Calculated properties

Ru(0001) with a quarter monolayer of atomic oxygen adsorbed at hcp hollows in a (2×2) arrangement, surface Ru atom (bonded to 2 O and 9 Ru, and to Ti of the adsorbate; 1.3 Å below the adsorbate-free surface's top heavy atom) beside the adsorbed product of the step TiCl4 → TiCl3* + Cl*, coverage 0.99 per nm²
functional: RPBE ΔSCF on r2SCAN+rVV10 geometries
remark: its lab check passed, but had no case like this; the product may have lower forms
Ru 3d5/2 BE (vs. EF, one-point calibration to experiment): 279.99 eV
Ru 3d5/2 BE shift from the substrate signal: -0.01 eV

monoclinic hafnium(IV) oxide in P2_1/c, #14, Au interstitial (Au_i), net spin 0 μB at charge +3 and 1 μB at charge +2
functional: hybrid DFT (HSE06)
remark: one charge is never the lowest (negative U); such energies were too low in their lab check
vertical optical emission energy, conduction band to defect, charge +3 before capture: 2.13 eV
vertical photoionization energy for electron emission from charge state +2: 4.85 eV

amorphous Si3N4 with 4.3×10¹⁴ cm⁻² NH2 and 4.3×10¹⁴ cm⁻² NH, hexanethiol adsorbed, 1.16 nm² cell, gas at 10 Pa
functional: transition-state theory on rev-vdW-DF2//r2SCAN+rVV10
remark: not checked against measurements; one patch of a glass that a learned potential made; the slab has a lower form
lg θeq for molecular adsorption at 250 °C, with no reactions considered: -6.7

crystalline InP (F-43m) containing 6.25 Se_P impurities per hundred P sites (1.2×10²¹ cm⁻³), periodic array of neutral dopants, at the undoped r2SCAN+rVV10 lattice, no spin-orbit coupling
functional: HSE06 on r2SCAN geometries
remark: this method missed its lab check
Burstein–Moss shift ΔEBM (undoped host, rigid bands, same electron concentration): 1.220 eV
optical effective mass of the undoped host in the rigid-band approximation at the same electron concentration: 0.293 m_e
unscreened plasma energy of the undoped host in the rigid-band approximation at the same electron concentration: 2.40 eV

the reaction Ti(N(CH3)2)2Cl* → Ti(N(CH3)2)2* + Cl* on Si-terminated C49-TiSi2(021) (axes a < c < b)
functional: harmonic transition-state theory on rev-vdW-DF2
remark: this method missed its lab check on barriers
200 °C forward rate constant, log10(k/s⁻¹): 8.1
300 °C forward rate constant, log10(k/s⁻¹): 9.1
400 °C forward rate constant, log10(k/s⁻¹): 9.9
log10 of the reverse rate coefficient in s⁻¹ per surface site at 300 °C, for unit coverages of the reacting species: 7.7

hexagonal MoSi2(10-11) slab with a layer of I adatoms on its Si-terminated surface, 1.07 nm² cell
functional: rev-vdW-DF2
remark: the surface itself rearranges
work function of the adsorbate-covered surface at 3.7 per nm²: 4.72 eV
layer-averaged Bader charge of the adsorbates at a surface density of 3.7 nm⁻²: -0.37 e
work function of the adsorbate-covered surface at 4.7 per nm²: 4.83 eV
layer-averaged Bader charge of the adsorbates at a surface density of 4.7 nm⁻²: -0.36 e
work function of the adsorbate-covered surface at 6.6 per nm²: 5.07 eV
layer-averaged Bader charge of the adsorbates at a surface density of 6.6 nm⁻²: -0.35 e

gas-phase ion-pair formation e⁻ + HfH(NMe2)2 → Hf(NMe2)2⁺ + H⁻ + e⁻
functional: ωB97M-V//ωB97X-D3(BJ)
remark: not checked against measurements
thermochemical onset at 0 K: 8.05 eV

the aqueous cleavage of the Si-N bond of Si(OH)3-N(CH3)2 (a cluster model of SiCN) by acid hydrolysis with H3O⁺, 3 further explicit waters, etchant at 1 mol/L, associative path
functional: ωB97M-V/C-PCM//B3LYP-D4
remark: this method missed its lab check; the change with temperature is unreliable; ωB97M-V's Si-N barriers are far below those from measured etch rates
log10 of the per-bond transition state theory rate in s⁻¹ at 80 °C in 1 M etchant: 6.9
log10 of the per-bond transition state theory rate in s⁻¹ at 160 °C in 1 M etchant: 8.1

gas-phase electron-impact dissociative ionization Si2H5 + e⁻ → H⁺ + SiH3SiH + 2e⁻
functional: ωB97M-V//ωB97X-D3(BJ)
remark: not checked against measurements
thermochemical onset at 0 K: 16.36 eV

amorphous SiO2 with 4.1 OH per nm², C atom (in C7H8OSi; bonded to H and 2 C; one of 5 alike) of the adsorbed product of the step O-H* + O-SiPh(OMe)2* → (O)2SiPh(OMe)* + MeOH (earlier: SiPh(OMe)3 binds at O-H and loses OMe as MeOH), coverage 0.69 per nm²
functional: r2SCAN+rVV10
remark: one small patch, and a learned potential made the glass; the surface is metastable, as it has a lower form; the product may have lower forms
carbon–hydrogen bond length: 1.08 angstrom
minimum C–C bond length: 1.39 angstrom
maximum C–C bond length: 1.40 angstrom
vertical distance above the highest heavy atom of the adsorbate-free surface: 2.4 angstrom

gas-phase reaction Si(vinyl)(OMe)3 → SiH(OMe)3 + C2H2
functional: ωB97M(2)//PBE0-D3(BJ)
remark: not checked against measurements
ΔH(298 K) of reaction: 182.9 kJ mol⁻¹

amorphous indium gallium oxide with an atomic In:Ga ratio of 1:2, O atom (bonded to 2 In and 2 Ga; 3.72 Å from the defect) at interstitial H (charge -1; as H on metal; nearest metals In at 1.9 Å, In at 1.9 Å, Ga at 2.7 Å, Ga at 2.8 Å and Ga at 3.3 Å)
functional: DFT (r2SCAN)
remark: such values missed their lab check; a learned potential made the glass; usually not the lowest form at this charge; the sign means little, as η is near 1
oxygen-17 quadrupolar coupling C_Q: -3.04 MHz
EFG asymmetry parameter η: 0.96

tetragonal strontium titanium trioxide in I4/mcm, #140, substitutional Al impurity at the Ti site (AlTi), charge 0, spin 1/2, about C1 symmetry, nucleus: O with 2 Ti at 1.91 to 2.04 Å and 2 Sr at 2.65 to 2.73 Å, 2.72 Å from the atom with the most spin
functional: PBEsol on HSE06 geometries
remark: this charge is never the stable one; some of the distortion may be the host's own
isotropic part of the ¹⁷O hyperfine tensor: -4.21 MHz
b(¹⁷O) in A∥ = a + 2b: -10.9 MHz
¹⁷O CQ: -1.10 MHz
local spin population from Voronoi analysis: 0.070 electrons

nitrogen atom adsorbed on the clean (110) facet of RuO2, coverage 0.85 per nm²
functional: rev-vdW-DF2
remark: the same calculation in r2SCAN+rVV10 missed its lab check; at best metastable, as a reacted form is lower in r2SCAN+rVV10
ΔE_ads (negative means binding): -4.00 eV
E_ads (vs. ½ N2): 1.16 eV

SiClN(CH3)2* → N(CH3)2* + SiCl* on Si-terminated tetragonal WSi2(112)
functional: harmonic transition-state theory on rev-vdW-DF2
remark: this method missed its lab check on barriers
200 °C forward rate constant, log10(k/s⁻¹): 12.2
300 °C forward rate constant, log10(k/s⁻¹): 12.4
400 °C forward rate constant, log10(k/s⁻¹): 12.5
log10 of the reverse rate coefficient in s⁻¹ per surface site at 300 °C, for unit coverages of the reacting species: 10.6

Br atom loss from gaseous RhBr(CO)3 to form Rh(CO)3
functional: ωB97M-V//ωB97X-D3(BJ)
remark: not checked against measurements
energy required to break the bond at T = 0 K: 3.17 eV